First-principles data

When Er-substituted polar orthorhombic ZrO2 with Er on 6.25% of cation sites and 1.56% of the O sites vacant to compensate it (on a (001) polar-phase template at +2% epitaxial strain, in its own energetically favored orientation, one Zr30Er2O63 quasirandom configuration) is calculated with r2SCAN+rVV10, the Er effective coordination number is 6.3, the average first-shell bond length of Er is 2.264 Å, the Zr effective coordination number is 6.5, the average first-shell bond length of Zr is 2.150 Å, the O effective coordination number is 3.3 and the average first-shell bond length of O is 2.155 Å.